Simulation summary

ferroelectric orthorhombic hafnium(IV) oxide, uniaxial [001] strain of -4.5%, laterally clamped
functional: GW (G0W0@r²SCAN)
theoretical energy band gap: 6.3 eV
lab value: unstrained HfO2 (phase not stated): band gap = 6.0 eV

tetragonal barium dioxide, uniaxial strain ε = +1.5% along [110]
functional: HSE06
theoretical energy band gap: 3.8 eV

V2Co2SiGe [P-4m2]
functional: r²SCAN
theoretical energy band gap: 0.8 eV

C3S [P-43m], using the Ca3GeO5 cell parameters
functional: r²SCAN+rVV10
theoretical energy band gap: 3.7 eV

PbPtS3Te [P3m1]
functional: r²SCAN-L
theoretical energy band gap: 0.0 eV

Al3B2As5 [Imm2]
functional: LDA
theoretical energy band gap: 0.7 eV

D019 Fe3Sn
functional: HSE06
theoretical energy band gap: 0.0 eV

Ga2AlBN4 [P-42m], +1.5% biaxial strain in the (001) plane, other dimensions held
functional: LDA
theoretical energy band gap: 2.8 eV

Fr3ScF6 [I4/m]
functional: EV93
theoretical energy band gap: 6.5 eV

Ca2SSe [R-3m]
functional: rSCAN
theoretical energy band gap: 2.5 eV

In3Te2S2 [C2/m]
functional: HISS
theoretical energy band gap: 0.0 eV

PbZnSeTe [R3m], using the HgZnSeTe cell parameters
functional: B3LYP+SOC
theoretical energy band gap: 1.4 eV

Hf3VN4 [Pmmm]
functional: r²SCAN
theoretical energy band gap: 0.0 eV

tetragonal barium metatitanate [P4mm], ε_biax = -1.6% in the (110) plane
functional: HISS+SOC
theoretical energy band gap: 4.0 eV
lab value: unstrained BaTiO3 (P4mm): band gap = 3.25 eV

MgCdZn2O4 [I-4m2], under biaxial strain of +3% in the (001) plane, other dimensions fixed
functional: r²SCAN
theoretical energy band gap: 0.9 eV

B2PSb [R3m], ε_biax = +4.5% in the (11-20) plane
functional: LDA
remark: doubtful: the gap is so narrow that the bands may be crossed or inverted
theoretical energy band gap: 0.0 eV

Hf3S3SeTe2 [P31m]
functional: HSE06+D3(BJ)
theoretical energy band gap: 0.5 eV

Sr4HfPbO8 [P2/m], +4.5% shear deformation between [001] and [010]
functional: HSE06
theoretical energy band gap: 3.4 eV

CaLa2GeO [P4/mmm], using the CaLa2SnO cell parameters
functional: vdW-DF3-opt2
theoretical energy band gap: 0.0 eV

NaIn3Sb2Te2 [P-4m2]
functional: r²SCAN0
theoretical energy band gap: 1.6 eV

TlCl2Br [Cm], at 3 GPa
functional: mTASK
theoretical energy band gap: 2.8 eV

CoCu2Al3 [C2/m]
functional: HSE06
theoretical energy band gap: 0.0 eV

In4AlP4Sb [Imm2], +1.5% uniaxial strain along [010]
functional: OFR2
theoretical energy band gap: 0.4 eV

SnGe3C2 [P3m1], ε_biax = -1.6% in the (0001) plane
functional: PBEsol+D3
theoretical energy band gap: 0.0 eV